MACE-MPA-0 (machine-learned potential) predicts that tetragonal ordered Si0.5Sn0.25Ge0.25 (space group P-4m2, #115) (3 + 3 superlattice) has a bulk modulus K of 69 GPa. PET-OMat-S (machine-learned potential) gives trigonal VCrN (space group P-31m, #162) (2 + 2 superlattice) a bulk modulus K of 257 GPa. PET-MAD-S 1.6 (machine-learned potential) predicts that hexagonal ordered Pd2Te0.5S0.5 (space group P-6m2, #187) (1 + 1 superlattice) has a bulk modulus K of 131 GPa. Experiment gives TaSe2 (phase not stated) a bulk modulus of 44 GPa. rev-vdW-DF2 gives 1T-TaSe2 (space group P-3m1) a bulk modulus K of 43 GPa.